Computed values

| Crystal | Space group | System | lab value | Theory | Result |
|---|---|---|---|---|---|
| Nb4Ni5Sn5 | I-4 | (310) surface, no spin | - | r2SCAN meta-GGA | E_surf 1.97 J m-2 |
| Al₄GeO₈ | C2/m | interstitial Li atom | - | the study of a defect (r2SCAN, against HSE06's band edges, with one trapped carrier's self-interaction removed) | energy of formation of the defect with the Fermi energy at the gap centre, in the growth limit that favours it 0.49 eV; interstitial E_f at E_F = E_g/2 (elemental chemical potential) -2.05 eV |
| α-Tl(10-12) slab | - | - | Tl (P63/mmc): work function = 3.7 eV (average of many determinations) | r2SCAN+rVV10 | work function φ 3.67 eV |
| gurimite (Ba₃V₂O₈) | - | neutral vacant vanadium site | - | r2SCAN meta-GGA | net moment change per monovacancy (ΔM_vac) 1 μ_B |